Computed values

O-site vacancy in 2:1 Ga:Zn amorphous oxide (cation atomic ratio), independent structural model 4 with 168 atoms; DFT-r2SCAN (remark: a learned potential made the glass; not checked against measurements); migration energy for long-range transport measured from the global-minimum site, charge state +2: 1.41 eV
amorphous phase of In-Ga-Zn-O with 2:2:1 cation stoichiometry, O atom (bonded to 3 In and 1 Zn at 2.05 to 2.18 Å), defect-free, melt-quenched sample 8; LAK on r2SCAN geometries (remark: such values missed their lab check; a learned potential made the glass); oxygen-17 quadrupolar coupling C_Q: -2.08 MHz
HO2⁻-mediated Ge–H bond oxidation of the SiGe model cluster Ge(SiH3)F2–H in aqueous solution, 3 addl. explicit H2O, 1 M etchant, alt. path (not lowest found), stepwise oxidation; ωB97M-V/C-PCM//B3LYP-D4 (remark: this method missed its lab check; probably too high, as this functional overestimates saddles with a long O-O bond; ωB97M-V's barriers for Ge and SiGe are far above those from measured etch rates); effective activation Gibbs energy at 25 °C (maximum rise above the lowest preceding minimum, reactants included): 147.0 kJ mol⁻¹
clean (110)-oriented RuAl surface, N atom (in C4H12N2Si; bonded to 2 C and Si) of reacted SiH2(NMe2)2 (split into C4H12N2Si (on Al and Ru) and 2 × H (on Ru)), adsorbed at a surface density of 1.00 × 10¹⁴ per cm²; RPBE ΔSCF on r2SCAN+rVV10 geometries (remark: its lab check passed, but had no case like this; other products may be lower); binding energy E_b of the nitrogen 1s level with respect to the Fermi energy after calibration to one experimental line: 398.25 eV